Computed values

Q: What does ωB97M-V//ωB97X-D3(BJ) give for gaseous InHI (name: hydridoiodoindium)?
A: The In 5p component of the MO hosting the attached electron after geometry relaxation of the anion is 34 %, the In 5s component of the MO hosting the attached electron after geometry relaxation of the anion is 29 %, the H 1s component of the MO hosting the attached electron after geometry relaxation of the anion is 19 %, the I 5p component of the MO hosting the attached electron after geometry relaxation of the anion is 14 % and the excess-electron orbital RMS radius (optimised anion) is 2.2 angstrom.

Q: What does r²SCAN+rVV10//rev-vdW-DF2 give for CH3CH2C(O)CHCHCCHCH adsorbed on Mo(110) (remark: the same calculation in rev-vdW-DF2 missed its lab check)?
A: The formation energy referenced to gas-phase CH4, H2O and H2 is 5.29 eV.